ωB97M-V/C-PCM//B3LYP-D4 predicts that the Si–Si oxidation reaction between the HO2⁻ anion and the SiF3–Si(SiH3)3 molecular cluster model of silicon in water (1 M etchant, +3 explicit H2O, multi-step oxidation) (remark: this method missed its lab check; the change with temperature is unreliable) has a log10 of the per-bond transition state theory rate in s⁻¹ at 80 °C in 1 M etchant of 7.4.
ωB97M-V/C-PCM//B3LYP-D4 predicts that the aqueous cleavage of the In-As bond of In(OH)2(H2O)-AsH2 (a cluster model of InAs) by acetic acid (3 further explicit waters, etchant at 1 mol/L, a path on which the metal first binds the new group) (remark: this method missed its lab check; the change with temperature is unreliable; the metal has fewer neighbors than in many solids, so may react far more easily than its film; the metal may hold too few waters; ωB97M-V's barriers on metals are below measured ones) has a log10 of the per-bond transition state theory rate in s⁻¹ at 80 °C in 1 M etchant of -3.9.
ωB97M-V/C-PCM//B3LYP-D4 predicts that the aqueous cleavage of the Si-H bond of Si(OH)-H on an edge of a ten-atom cage cut from silicon and capped with H, as on a (100) face (a cluster model of silicon) by HF2⁻ (3 additional explicit H₂O, etchant at 1 mol L⁻¹, associative reaction path) (remark: this method missed its lab check; the change with temperature is unreliable) has a log10 of the per-bond transition state theory rate in s⁻¹ at 80 °C in 1 M etchant of -1.5.
r2SCAN-D4/SMD//B3LYP-D4 gives the Ge–N bond-breaking step in wet etching of surface-oxidized germanium nitride by aqueous HF with H3O⁺ (Ge(OH)3-NH2 cluster) (microsolvated by 3 additional H2O, c(preassociated etchant) = 1 mol/L, associative path) (remark: this method missed its lab check; the change with temperature is unreliable) a log₁₀(k_TST/s⁻¹) per bond (80 °C, [preassociated etchant] = 1 M) of 4.4.
r2SCAN-D4/SMD//B3LYP-D4 predicts that the aqueous cleavage of the Si-Si bond of Si(SiH3)(PH2)(OH)-SiH3 (a cluster model of silicon with phosphorus) by F⁻ (3 additional explicit H₂O, etchant at 1 mol L⁻¹, associative reaction path) (remark: this method missed its lab check; the change with temperature is unreliable) has a log10 of the per-bond transition state theory rate in s⁻¹ at 80 °C in 1 M etchant of 0.9.
r2SCAN-D4/SMD//B3LYP-D4 gives the reaction in which solvent water hydrolyzes the Ge–N bond of a Ge(OH)3-NHGe(OH)3 cluster mimicking an oxidized germanium nitride surface (pure water, 3 explicit water molecules added, via the associative pathway) (remark: this method missed its lab check; the change with temperature is unreliable) a log₁₀(k_TST/s⁻¹) per bond (pure H₂O, 80 °C) of 4.7 and a log₁₀(k_TST/s⁻¹) per bond (pure H₂O, 160 °C) of 4.4.
r2SCAN-D4/SMD//B3LYP-D4 predicts that the aqueous cleavage of the Si-C bond of Si(CH2SiH3)2(OH)-CH2SiH3 (a cluster model of SiC or SiCO) by HF2⁻ (3 further explicit waters, etchant at 1 mol/L, associative path) (remark: this method missed its lab check; the change with temperature is unreliable) has a log10 of the per-bond transition state theory rate in s⁻¹ at 80 °C in 1 M etchant of -10.5.
PBE0-D3(BJ)/SMD//B3LYP-D4 predicts that the Si-O hydrolysis step in acidic wet etching of SiO2 (modeled by the SiF3-OSi(OH)2F cluster) with aqueous H3O⁺ (3 additional explicit H₂O, etchant at 1 mol L⁻¹, associative reaction path) (remark: this method missed its lab check; the change with temperature is unreliable; probably too high, as the hydronium must stay beside the bond) has a log10 of the per-bond transition state theory rate in s⁻¹ at 80 °C in 1 M etchant of 1.0 and a log10 of the per-bond transition state theory rate in s⁻¹ at 160 °C in 1 M etchant of 1.1.
PBE0-D3(BJ)/SMD//B3LYP-D4 gives OH⁻-mediated Al–Sb bond scission in the AlSb model cluster Al(OH)2(H2O)-SbH2 in water (hydrolysis reaction, 3 additional explicit waters, etchant concentration 1 mol/L) (remark: this method missed its lab check; the change with temperature is unreliable; the metal has fewer neighbors than in many solids, so may react far more easily than its film; the metal may hold too few waters; ωB97M-V's barriers on metals are below measured ones) a log10 of the per-bond transition state theory rate in s⁻¹ at 80 °C in 1 M etchant of 11.4.
ωB97M-V/C-PCM//B3LYP-D4 gives Si-O bond breaking by F⁻(aq) in SiO2 modeled as a Si(OH)3-OSi(OH)F2 cluster (3 additional explicit H₂O, etchant at 1 mol L⁻¹, associative reaction path) (remark: this method missed its lab check; the change with temperature is unreliable) a log10 of the per-bond transition state theory rate in s⁻¹ at 80 °C in 1 M etchant of 7.1.
r2SCAN-D4/SMD//B3LYP-D4 predicts that the breaking of the silicon–silicon bond in SiH2(OH)-Si(SiH3)(GeH3)2 (a molecular model of SiGe) by reaction with liquid water (3 additional explicit water molecules, pure water, direct pathway without an adduct) (remark: this method missed its lab check; the change with temperature is unreliable) has a log₁₀(k_TST/s⁻¹) per bond (pure H₂O, 80 °C) of 0.7 and a log₁₀(k_TST/s⁻¹) per bond (pure H₂O, 160 °C) of 1.2.
LC-ωPBE-D3(BJ)/SMD//B3LYP-D4 predicts that the breaking of the Al–O bond in the [Al(OH)3-OSi(OH)3]⁻ cluster model of aluminum silicate by aqueous OH⁻ (hydrolysis reaction, 3 additional explicit waters, etchant concentration 1 mol/L) (remark: this method missed its lab check; the change with temperature is unreliable; continuum solvation is poor at so high a charge; the metal has fewer neighbors than in many solids, so may react far more easily than its film; the metal may hold too few waters; ωB97M-V's barriers on metals are below measured ones; forms with a further bridge, which can be much lower, were left out) has a log10 of the per-bond transition state theory rate in s⁻¹ at 80 °C in 1 M etchant of 4.6.
r2SCAN-D4/SMD//B3LYP-D4 gives silicon–hydrogen bond hydrolysis by liquid water for silicon modeled as a SiH(SiH3)2-H cluster (pure water, 3 explicit water molecules added, via the associative pathway) (remark: this method missed its lab check; the change with temperature is unreliable) a log₁₀(k_TST/s⁻¹) per bond (pure H₂O, 80 °C) of -4.9 and a log₁₀(k_TST/s⁻¹) per bond (pure H₂O, 160 °C) of -3.2.
ωB97M-V/C-PCM//B3LYP-D4 gives H2PO4⁻-mediated Ga–N bond scission in the GaN model cluster Ga(OH)2(H2O)-NHGa(OH)2(H2O) in water (3 extra explicit H2O, [etchant] = 1 M, incoming ligand coordinates to the metal first) (remark: this method missed its lab check; the change with temperature is unreliable; the metal has fewer neighbors than in many solids, so may react far more easily than its film; the metal may hold too few waters; ωB97M-V's barriers on metals are below measured ones; forms with a further bridge, which can be much lower, were left out) a log10 of the per-bond transition state theory rate in s⁻¹ at 80 °C in 1 M etchant of 6.4 and a log10 of the per-bond transition state theory rate in s⁻¹ at 160 °C in 1 M etchant of 7.4.
LC-ωPBE-D3(BJ)/SMD//B3LYP-D4 gives H3PO4-mediated In–N bond scission in the InN model cluster InCl2(H2O)-NH2 in water (3 extra explicit H2O, [etchant] = 1 M, incoming ligand coordinates to the metal first) (remark: this method missed its lab check; the change with temperature is unreliable; the metal has fewer neighbors than in many solids, so may react far more easily than its film; the metal may hold too few waters; ωB97M-V's barriers on metals are below measured ones) a log10 of the per-bond transition state theory rate in s⁻¹ at 80 °C in 1 M etchant of 2.6 and a log10 of the per-bond transition state theory rate in s⁻¹ at 160 °C in 1 M etchant of 4.5.
r2SCAN-D4/SMD//B3LYP-D4 predicts that Si-O bond breaking by F⁻(aq) in SiO2 modeled as a SiF3-OSiF3 cluster (3 additional explicit H₂O, etchant at 1 mol L⁻¹, associative reaction path) (remark: this method missed its lab check; the change with temperature is unreliable) has a log10 of the per-bond transition state theory rate in s⁻¹ at 80 °C in 1 M etchant of 7.1.
LC-ωPBE-D3(BJ)/SMD//B3LYP-D4 predicts that the aqueous reaction of H3PO4 with Si(NH2)2F–NHSiH3 (a molecular model of silicon nitride) to cleave the Si–N linkage (3 additional explicit H₂O, etchant at 1 mol L⁻¹, associative reaction path) (remark: this method missed its lab check; the change with temperature is unreliable; probably overstates the barrier, as another protonated group would leave first; ωB97M-V's Si-N barriers are far below those from measured etch rates) has a log10 of the per-bond transition state theory rate in s⁻¹ at 80 °C in 1 M etchant of 8.1 and a log10 of the per-bond transition state theory rate in s⁻¹ at 160 °C in 1 M etchant of 9.0.
LC-ωPBE-D3(BJ)/SMD//B3LYP-D4 predicts that OH⁻-mediated Si–O bond scission in the SiO2 model cluster Si(OH)3-OSi(OH)3 in water (1 further explicit water, etchant at 1 mol/L, associative path) (remark: this method missed its lab check; the change with temperature is unreliable; with so few waters the separated reactants lie too high, so the etchant seems too reactive) has a log10 of the per-bond transition state theory rate in s⁻¹ at 80 °C in 1 M etchant of 4.6.
ωB97M-V/C-PCM//B3LYP-D4 predicts that HF-mediated Si–Sn bond scission in the SiGeSn model cluster SiH3-SnH3 in water (3 additional explicit H₂O, etchant at 1 mol L⁻¹, associative reaction path) (remark: this method missed its lab check; the change with temperature is unreliable; rough, as its top isn't a saddle) has a log10 of the per-bond transition state theory rate in s⁻¹ at 80 °C in 1 M etchant of -1.4.
r2SCAN-D4/SMD//B3LYP-D4 predicts that the oxidation of the Si–H bond in Si(OH)3-H by H2O2 in aqueous solution (1 M etchant, +3 explicit H2O, multi-step oxidation) (remark: this method missed its lab check; the change with temperature is unreliable) has a log10 of the per-bond transition state theory rate in s⁻¹ at 80 °C in 1 M etchant of 1.5.
DLPNO-CCSD(T)/CBS//B3LYP-D4 plus ωB97M-V/SMD solvation gives the breaking of the silicon-silicon bond in SiF3-SiH3 (a molecular model of silicon) by the OH⁻ ion in water (3 additional explicit H₂O, etchant at 1 mol L⁻¹, associative reaction path) (remark: this method missed its lab check; the change with temperature is unreliable) a log10 of the per-bond transition state theory rate in s⁻¹ at 80 °C in 1 M etchant of 1.6.
r2SCAN-D4/SMD//B3LYP-D4 predicts that Si-O bond breaking by F⁻(aq) in SiO2 modeled as a Si(OH)F2-OSiH3 cluster (2 additional explicit H₂O, etchant at 1 mol L⁻¹, associative reaction path) (remark: this method missed its lab check; the change with temperature is unreliable) has a log10 of the per-bond transition state theory rate in s⁻¹ at 80 °C in 1 M etchant of 3.4.
PBE0-D3(BJ)/SMD//B3LYP-D4 gives H3PO4-mediated Sc–N bond scission in the ScN model cluster Sc(OH)2(H2O)-NHSc(OH)2(H2O) in water (3 extra explicit H2O, [etchant] = 1 M, incoming ligand coordinates to the metal first) (remark: this method missed its lab check; the change with temperature is unreliable; rough, as its top isn't a saddle; the metal has fewer neighbors than in many solids, so may react far more easily than its film; the metal may hold too few waters; ωB97M-V's barriers on metals are below measured ones; forms with a further bridge, which can be much lower, were left out) a log10 of the per-bond transition state theory rate in s⁻¹ at 80 °C in 1 M etchant of 5.2 and a log10 of the per-bond transition state theory rate in s⁻¹ at 160 °C in 1 M etchant of 6.9.
r2SCAN-D4/SMD//B3LYP-D4 gives the aqueous oxidation of the Si-C bond of Si(OSiH3)3-CH3 (a cluster model of a low-k organosilicate) by HO2⁻ (1 M etchant, +3 explicit H2O, multi-step oxidation) (remark: this method missed its lab check; the change with temperature is unreliable) a log10 of the per-bond transition state theory rate in s⁻¹ at 80 °C in 1 M etchant of 2.5.
ωB97M-V/C-PCM//B3LYP-D4 gives neutral aqueous hydrolysis of the Si–O linkage in a Si(OSiH3)2(NH2)-OSiH3 cluster representing silicon oxynitride (pure water, 3 explicit water molecules added, via the associative pathway) (remark: this method missed its lab check; the change with temperature is unreliable) a log₁₀(k_TST/s⁻¹) per bond (pure H₂O, 80 °C) of -2.4 and a log₁₀(k_TST/s⁻¹) per bond (pure H₂O, 160 °C) of -1.6.
r2SCAN-D4/SMD//B3LYP-D4 gives HF2⁻-mediated Zr–O bond scission in the ZrO2 model cluster Zr(OH)3-OZr(OH)3 in water (3 extra explicit H2O, [etchant] = 1 M, incoming ligand coordinates to the metal first) (remark: this method missed its lab check; the change with temperature is unreliable; the metal has fewer neighbors than in many solids, so may react far more easily than its film; the metal may hold too few waters; ωB97M-V's barriers on metals are below measured ones; forms with a further bridge, which can be much lower, were left out) a log10 of the per-bond transition state theory rate in s⁻¹ at 80 °C in 1 M etchant of 5.5.
PBE0-D3(BJ)/SMD//B3LYP-D4 gives Si–Cl scission by aqueous HF2⁻ in Si(OSiH3)2(OH)-Cl (cluster model for residual chlorine in SiO2) (1 M etchant, +3 explicit H2O, direct reaction, no adduct formed) (remark: this method missed its lab check; the change with temperature is unreliable) a log10 of the per-bond transition state theory rate in s⁻¹ at 80 °C in 1 M etchant of 4.6.
ωB97M-V/C-PCM//B3LYP-D4 gives the aqueous cleavage of the Ge-O bond of Ge(OH)3-OGe(OH)3 (a cluster model of GeO2) by Cl⁻ (3 further explicit waters, etchant at 1 mol/L, associative path) (remark: this method missed its lab check; the change with temperature is unreliable) a log10 of the per-bond transition state theory rate in s⁻¹ at 80 °C in 1 M etchant of 0.5.
LC-ωPBE-D3(BJ)/SMD//B3LYP-D4 predicts that OH⁻-mediated Si–Ge bond scission in the SiGe model cluster SiH2(OH)-Ge(GeH3)3 in water (3 additional explicit H₂O, etchant at 1 mol L⁻¹, associative reaction path) (remark: this method missed its lab check; the change with temperature is unreliable; ωB97M-V's barriers for Ge and SiGe are far above those from measured etch rates) has a log10 of the per-bond transition state theory rate in s⁻¹ at 80 °C in 1 M etchant of 4.0.
ωB97M-V/C-PCM//B3LYP-D4 gives the reaction in which the OH⁻ anion, accompanied by the N(CH3)4⁺ cation, splits the Si–O bond of Si(OSiH3)2(CH3)–OSiH3 (a cluster model of a low-permittivity organosilicate) in water (microsolvated by 3 additional H2O, c(preassociated etchant) = 1 mol/L, associative path) (remark: this method missed its lab check; the change with temperature is unreliable) a log₁₀(k_TST/s⁻¹) per bond (80 °C, [preassociated etchant] = 1 M) of 3.4.
PBE0-D3(BJ)/SMD//B3LYP-D4 predicts that the aqueous reaction Si(NHSiH3)2F-NHSiH3 + OH⁻ (Si–N scission, SiN_x cluster model) (3 additional explicit H₂O, etchant at 1 mol L⁻¹, associative reaction path) (remark: this method missed its lab check; the change with temperature is unreliable; ωB97M-V's Si-N barriers are far below those from measured etch rates) has a log10 of the per-bond transition state theory rate in s⁻¹ at 80 °C in 1 M etchant of 2.7.
PBE0-D3(BJ)/SMD//B3LYP-D4 gives the splitting of the silicon model compound Si(SiH3)2F-SiH3 at the Si-Si bond by the F⁻ anion in water (3 additional explicit H₂O, etchant at 1 mol L⁻¹, associative reaction path) (remark: this method missed its lab check; the change with temperature is unreliable) a log10 of the per-bond transition state theory rate in s⁻¹ at 80 °C in 1 M etchant of -1.1.